Simulation summary

## BaLa$_2$CrN$_4$ (space group Cmcm, #63)
DFT-r2SCAN results
average Bader volume of Ba: 25.8 Å³
average Bader volume of La: 19.7 Å³
average Bader volume of Cr: 9.3 Å³
average Bader volume of N: 16.6 Å³

## TaFeRuGa (space group F$\bar{4}$3m, #216)
DFT-r2SCAN results
average Bader volume of Ta: 12.9 Å³
average Bader volume of Fe: 12.6 Å³
average Bader volume of Ru: 17.3 Å³
average Bader volume of Ga: 11.9 Å³

## V$_4$Cr$_3$Rh (space group P4/mmm, #123)
DFT-r2SCAN results
average Bader volume of V: 10.9 Å³
average Bader volume of Cr: 13.4 Å³
average Bader volume of Rh: 19.5 Å³

## Sr$_2$Rh$_4$PdSb$_3$ (space group P$\bar{4}$m2, #115)
DFT-r2SCAN results
average Bader volume of Sr: 18.2 Å³
average Bader volume of Rh: 21.5 Å³
average Bader volume of Pd: 19.8 Å³
average Bader volume of Sb: 23.3 Å³